DFT results

Compound; Symmetry; System; Method; Average electron effective mass [m_0]
ordered Sc0.75Al0.25N; #12; -; r2SCAN; 0.33
MgZnCl4; C2/m; +2.4% biaxial strain in the (100) plane; LDA; 0.40
ordered Na0.25Li1.75O; #8; +0.5% biaxial strain in the (010) plane; revTPSS; 0.61
ordered W0.75Mo0.25S1.5Se0.5; #156; +3% uniaxial strain along [11-20]; PBE+D3(BJ); 0.64